Calculated properties

- bare CoSi2(111), ending in a Si-Co-Si trilayer, surface Si atom (bonded to 3 Co and 3 Si, and to Br of the adsorbate; 0.1 Å below the adsorbate-free surface's top heavy atom) beside adsorbed atomic Br, coverage 0.91 per nm²: r2SCAN on r2SCAN+rVV10 geometries Bader effective charge of silicon in the ground state 0.82 e, QTAIM charge of Si in the presence of the core hole, including the hole's charge -0.15 e
- 4H-SiC (P6₃mc), O_C-P_C, polytype 4H, defect charge +1, C position with 4-fold Si coordination at 1.89 Å: DFT (r2SCAN) Si Bader charge (one atom, 1.8 Å from the defect center) 1.87 e, average net Bader charge of 2 silicon atoms at a distance of 2.3 Å from the defect centre 2.85 e, average net Bader charge of 2 carbon atoms at a distance of 2.5 Å from the defect centre -2.75 e, average net Bader charge of 2 silicon atoms at a distance of 2.5 Å from the defect centre 2.67 e, Si Bader charge (one atom, 3.0 Å from the defect center) 2.75 e, C Bader charge (one atom, 3.0 Å from the defect center) -2.73 e